Computed values

crystal, symmetry, case, theory, result
Ca3CoIrO6, R-3c, "(11-20) surface, ending in 2 Ca over 2 O", r2SCAN, outer atoms move out from slab middle (Ca) -0.25 Å
Pd2In3, P-3m1, "(0001) surface, ending in In over Pd", r2SCAN, outer atoms move out from slab middle (In) -0.04 Å
BaNdInO4, P21/c, "(100) surface, ending in O over Ba", r2SCAN, outer atoms move out from slab middle (O) -0.30 Å
NaInS₂ (sodium indium sulfide), R3̄m, "(011̄2)-oriented surface, terminated by S over NaIn", r2SCAN, outer atoms move out from slab middle (S) -0.01 Å